According to DFT-PBEsol, YMn2Ge2 (space group Fmmm) has a lattice constant a of 5.491 Å, a lattice constant b of 5.494 Å, a lattice constant c of 10.69 Å, a density of 7.084 g/cm³, a mean distance to the nearest neighbour of 2.519 Å and a mean distance from Mn to its 4 nearest neighbours of 2.392 Å. Experimentally, YMn2Ge2 (ThCr2Si2 type, I4/mmm) has a density of 6.63 g/cm³ (powder, 293 K, from lattice constants, neutron diffraction).
According to DFT-r2SCAN, Ta2Mo2Si2BC5 (space group P3m1) (far pair) has a lattice constant a of 6.473 Å, a lattice constant c of 8.386 Å and a shortest distance between the two B atoms of 4.602 Å.